First-principles data

| compound | symmetry | case | observed | method | calculated bandgap energy [eV] |
|---|---|---|---|---|---|
| tetragonal AgSc3As2Te2 | P-4m2 | - | - | HSE | 1.58 |
| CuGaTe2 | I4/mcm | - | CuGaTe2 (chalcopyrite, I-42d): band gap = 1.2 eV (300 K) | r²SCAN | 0.00 |
| tetragonal Au4Ge | I4/m | - | - | HSE | 0.00 |
| rock-salt indium phosphide | - | +2.4% uniaxial strain along [110] | unstrained InP (sphalerite, F-43m): band gap = 1.3 eV | HSE03 | 0.00 |
| tetragonal Mn2Au3 | I4/mmm | +3% biaxial strain in the (001) plane | - | TM | 0.00 |
| BaTa2S6 | C2/m | +2% biaxial strain in the (100) plane | - | r2SCANh | 2.01 |
| orthorhombic BAlN2 | Pca2_1 | - | - | PBE0 | 6.75 |
| monoclinic C6H4BrNO | P2_1 | at 8 GPa | - | B3LYP | 2.63 |